Simulation summary

r2SCAN gives a largely disordered Be3Pt gate electrode on amorphous Al2O3 (remark: a learned potential made the glass) a work function of the parted electrode of 4.251 eV and a unrelaxed work of separation of 2.776 J/m².
r2SCAN gives a NiSc gate electrode on amorphous HfO2 (remark: a learned potential made the glass) a work function of the parted electrode of 3.106 eV and a unrelaxed work of separation of 3.586 J/m².
r2SCAN predicts that a crystalline MoTaN2 gate electrode on amorphous Al2O3, with 7 interfacial O atoms per nm² (remark: a learned potential made the glass) has a work function of the parted electrode of 6.148 eV.
r2SCAN predicts that a NbSi3 gate electrode on amorphous HfO2 (remark: a learned potential made the glass) has a work function of the parted electrode of 4.654 eV and a unrelaxed work of separation of 1.647 J/m².
r2SCAN gives crystalline IrNi on amorphous HfO2 with 4.5 O/nm² between them (remark: a learned potential made the glass) a work function of the parted electrode of 6.060 eV and a unrelaxed work of separation of 1.887 J/m².
r2SCAN gives a Ca3Co gate electrode on amorphous HfSiO4 (remark: a learned potential made the glass) a work function of the parted electrode of 2.703 eV.
r2SCAN predicts that a Ta3Zr gate electrode on amorphous ZrO2 (remark: a learned potential made the glass) has a work function of the parted electrode of 3.700 eV and a unrelaxed work of separation of 3.948 J/m².
r2SCAN predicts that a crystalline Ta3Ru gate electrode on amorphous HfO2, with 7 interfacial O atoms per nm² (remark: a learned potential made the glass) has a work function of the parted electrode of 4.822 eV and a unrelaxed work of separation of 2.795 J/m².
r2SCAN predicts that an Y3Nb gate electrode on amorphous ZrO2 (remark: a learned potential made the glass) has a work function of the parted electrode of 3.123 eV.
r2SCAN gives a crystalline Nb3Ag gate electrode on amorphous HfO2, with 4.5 interfacial O atoms per nm² (remark: a learned potential made the glass) a work function of the parted electrode of 4.741 eV and a unrelaxed work of separation of 2.558 J/m².
r2SCAN gives a Ta3Nb gate electrode on amorphous Al2O3 (remark: a learned potential made the glass) a work function of the parted electrode of 3.832 eV and a unrelaxed work of separation of 3.023 J/m².
r2SCAN predicts that a largely disordered Ni3Hf gate electrode on amorphous Al2O3 (remark: a learned potential made the glass) has a work function of the parted electrode of 3.720 eV and a unrelaxed work of separation of 3.594 J/m².